Relaxed structures from a DFT study of the reaction Si2H6* → SiH3SiH2* + H* on Si-terminated NiSi2(111) precovered with 9.5 Cl per nm²

They can include metastable forms and reference structures, such as a clean host or a free molecule. Learned potentials proposed many of the starting structures, and made any amorphous part.

A slab (Cl11Ni36Si72), relaxed in rev-vdW-DF2 with the first 54 atoms held:
119
Lattice="11.5344 0 0 -5.7672 9.9891 0 0 0 30" pbc="T T F"
Si 0 2.22 6
Si 3.845 2.22 6
Si 7.69 2.22 6
Si -1.922 5.55 6
Si 1.922 5.55 6
Si 5.767 5.55 6
Si -3.845 8.879 6
Si 0 8.879 6
Si 3.845 8.879 6
Ni 1.922 1.11 6.785
Ni 5.767 1.11 6.785
Ni 9.612 1.11 6.785
Ni 0 4.44 6.785
Ni 3.845 4.44 6.785
Ni 7.69 4.44 6.785
Ni -1.922 7.769 6.785
Ni 1.922 7.769 6.785
Ni 5.767 7.769 6.785
Si 0 0 7.57
Si 3.845 0 7.57
Si 7.69 0 7.57
Si -1.922 3.33 7.57
Si 1.922 3.33 7.57
Si 5.767 3.33 7.57
Si -3.845 6.659 7.57
Si 0 6.659 7.57
Si 3.845 6.659 7.57
Si 1.922 1.11 9.139
Si 5.767 1.11 9.139
Si 9.612 1.11 9.139
Si 0 4.44 9.139
Si 3.845 4.44 9.139
Si 7.69 4.44 9.139
Si -1.922 7.769 9.139
Si 1.922 7.769 9.139
Si 5.767 7.769 9.139
Ni 0 0 9.924
Ni 3.845 0 9.924
Ni 7.69 0 9.924
Ni -1.922 3.33 9.924
Ni 1.922 3.33 9.924
Ni 5.767 3.33 9.924
Ni -3.845 6.659 9.924
Ni 0 6.659 9.924
Ni 3.845 6.659 9.924
Si 0 2.22 10.709
Si 3.845 2.22 10.709
Si 7.69 2.22 10.709
Si -1.922 5.55 10.709
Si 1.922 5.55 10.709
Si 5.767 5.55 10.709
Si -3.845 8.879 10.709
Si 0 8.879 10.709
Si 3.845 8.879 10.709
Si -1.9 3.308 12.281
Si 1.935 3.346 12.268
Si 5.785 3.293 12.274
Si 0.039 6.646 12.304
Si 3.897 6.637 12.261
Si 7.706 6.626 12.299
Si -5.748 9.984 12.271
Si -1.901 9.988 12.301
Si 1.96 9.972 12.28
Ni 0.019 2.216 13.039
Ni 3.827 2.23 13.028
Ni 7.721 2.186 13.043
Ni 1.986 5.569 13.04
Ni 3.891 8.856 13.032
Ni -1.888 5.508 13.069
Ni 5.796 5.486 13.055
Ni -3.851 8.87 13.059
Ni 0.05 8.884 13.07
Si -1.9 7.758 13.722
Si 1.928 1.105 13.881
Si 5.754 1.145 13.867
Si 9.646 1.085 13.862
Si 0.092 4.436 13.877
Si 7.727 4.393 13.901
Si 5.772 7.692 13.89
Si 1.976 7.775 13.909
Si 3.865 4.428 13.99
Si 0.082 2.211 15.424
Si 7.7 2.213 15.445
Si 3.743 2.256 15.424
Si 2.08 5.643 15.446
Si 3.895 8.808 15.408
Si 5.839 5.372 15.455
Si -1.787 5.498 15.501
Si -3.865 8.801 15.472
Si 0.024 8.952 15.502
Ni -1.875 7.747 15.931
Ni 9.661 1.086 16.119
Ni 5.691 1.207 16.126
Ni 0.2 4.458 16.137
Ni 1.909 0.97 16.158
Ni 7.886 4.405 16.188
Ni 5.78 7.596 16.183
Ni 1.898 7.896 16.197
Ni 3.87 4.413 16.4
Si -3.723 6.673 16.882
Si -0.018 6.676 16.89
Si 5.667 9.803 16.914
Si -1.876 9.902 16.875
Si 7.628 0.196 16.971
Si -1.652 3.289 16.954
Si 5.202 2.931 17.613
Si 1.914 3.964 17.629
Si 4.477 6.307 17.625
Cl 7.072 3.833 18.241
Cl 1.681 1.866 18.267
Cl 2.801 7.525 18.262
Cl -3.493 6.804 18.93
Cl -0.262 6.816 18.934
Cl -1.882 9.601 18.916
Cl 7.567 0.412 19.045
Cl -1.485 3.24 19.031
Cl 4.646 2.594 19.59
Cl 1.908 4.618 19.606
Cl 5.06 6.023 19.606
